We ran r2SCAN+rVV10 on C$_9$H$_{12}$O$_8$Zn (No. 2) and found that its field gradient Vzz (Zn) is -3.11 ×10²¹ V/m², its field gradient's asymmetry (Zn) is 0.39, its quadrupole coupling size (Zn) is 9.17 MHz and its highest NQR line (Zn) is 2.67 MHz.
We ran DFT (r2SCAN) on SrCu$_2$In$_4$ (No. 62) and found that its states at the Fermi level per eV per atom of its element (Sr 4d) is 0.33, its states at the Fermi level per eV per atom of its element (Cu 3d) is 0.073, its states at the Fermi level per eV per atom of its element (In 5s) is 0.076 and its states at the Fermi level per eV per atom of its element (In 5p) is 0.31.
We ran DFT (r2SCAN) on Ag$_2$AsS$_2$ (No. 7) and found that its elastic constant (C44) is 15.8 GPa, its elastic constant (C55) is 12.0 GPa, its elastic constant (C66) is 16.5 GPa, its elastic constant (C15) is 1.8 GPa, its elastic constant (C25) is -2.7 GPa and its elastic constant (C35) is -1.9 GPa.
When KTlHgSe2 (Pccm) is calculated with r2SCAN+rVV10 shifted to the HSE06 gap, the refractive index at long wavelengths is 2.12, the electronic permittivity is 4.50, the refractive index at 589 nm is 2.28, the birefringence at long wavelengths is 0.115, the birefringence at 589 nm is 0.111 and the onset of direct absorption at 1 per μm is 2.65 eV.
We ran DFT (r2SCAN) on PdPtZnGa (No. 216) and found that its density is 12.7 g/cm³.
We ran DFT (r2SCAN) on CaFeRuB$_2$ (No. 119) and found that its absorption of a small sphere in water (400 to 700 nm) is 14 μm²/μm³ and its absorption of a small sphere in water (700 to 1350 nm) is 6.7 μm²/μm³.
We ran DFT (r2SCAN) on SnReF6 (Fm-3m) and found that its volume is 20.4 Å³/atom.
We ran DFT (r2SCAN) on Er$_5$Pt$_3$ (No. 193) and found that its states at the Fermi level per eV per atom of its element (Er 5d) is 0.94 and its states at the Fermi level per eV per atom of its element (Pt 5d) is 0.14.
We ran DFT (r2SCAN) on Pd$_6$Al$_2$P (No. 189) and found that its interband ε2 (3 eV) is 10 and its interband ε2 (5 eV) is 6.4.
When MgSb$_4$Te$_7$ (No. 164) is calculated with r2SCAN+rVV10, the bulk over shear modulus is 1.64, the longitudinal sound speed is 3.12 km/s, the transverse sound speed is 1.81 km/s, the mean sound speed is 2.01 km/s, the Debye temperature is 188 K and the minimum lattice thermal conductivity is 0.37 W/(m K).
We ran DFT (r2SCAN) on HgZnO2 (R-3m) and found that its mean Bader basin volume (Hg) is 20.3 Å³, its mean Bader basin volume (Zn) is 9.0 Å³ and its mean Bader basin volume (O) is 12.3 Å³.
When Mg$_4$Pd$_2$Ga$_3$ (No. 12) is calculated with DFT (r2SCAN), the permittivity at 633 nm (ε1) is -14 and the permittivity at 633 nm (ε2) is 19.
We ran DFT (r2SCAN) on KTh$_2$V$_3$O$_{12}$ (No. 15) and found that its distance to the next valence band is 0.00 eV.
When Sc$_2$Mg$_2$CuAuZn$_2$ (No. 115) is calculated with DFT (r2SCAN), the elastic constant (C11) is 157 GPa, the elastic constant (C12) is 25.6 GPa, the elastic constant (C13) is 71.1 GPa, the elastic constant (C33) is 114 GPa, the elastic constant (C44) is 66.5 GPa and the elastic constant (C66) is 23.3 GPa.
We ran DFT (r2SCAN) on La$_3$Mg$_2$Zn (No. 123) and found that its interband ε2 (0.5 eV) is 57, its interband ε2 (0.75 eV) is 35, its interband ε2 (1 eV) is 40, its interband ε2 (1.25 eV) is 34, its interband ε2 (1.5 eV) is 27 and its interband ε2 (2 eV) is 19.
We ran DFT (r2SCAN) on ScNbRh$_2$ (No. 123) and found that its formation energy is -0.68 eV/atom.